Task: estimate the MACE-MPA-0 (machine-learned potential) result for Ni2CuAl in I4/mmm, No. 139 (remark: without LO-TO splitting).
Answer: highest optical phonon frequency at Γ 297 1/cm

Q: What does BEEF-vdW give for CaZn2Sn in Fm-3m, No. 225 (remark: without LO-TO splitting)?
A: The highest optical phonon frequency at Γ is 163 1/cm.